Computed values

Calculations on YScO3 (P2_1/m) with G0W0+BSE yield a refractive index at λ = 589 nm from the Bethe–Salpeter equation of 2.135. Calculations on W8Al3C (P422) with DFT-PBEsol yield a bulk modulus of 261 GPa. Calculations on Ta3Co (P4/mmm) with EAM (force field) (remark: without LO-TO splitting) yield a highest Γ-point phonon frequency of 198 cm^-1. With DFT-r2SCAN, we obtain for YSc2AlO6 (R3) (remark: doubtful) a CBM effective mass of 2.02 m0. With TM, we obtain for Au2Ge2BiSb (Pm) (-0.5% uniaxial strain along [001]) an average DOS within approximately ±0.2 eV of the Fermi level of 0.450 states/eV per atom. Calculations on H4NF (P6_3mc) (at 6 GPa) with DFT-HSE06 (remark: doubtful: two programs disagree under PBEsol) yield a cell length c of 5.718 Å. When H4NF (wurtzite (B4), P63mc) at ambient pressure is measured, a = 4.441, c = 7.173 Å. With DFT-HSE06, we obtain for Ag2Al (C2/m) a lowest zone-centre optic mode frequency (negative when imaginary) of 57.91 cm^-1. Calculations on Hf2P2Se (P-3m1) with AM05 (remark: doubtful: the gap is so narrow that the bands may be crossed or inverted) yield a theoretical lowest direct bandgap of 0.374 eV.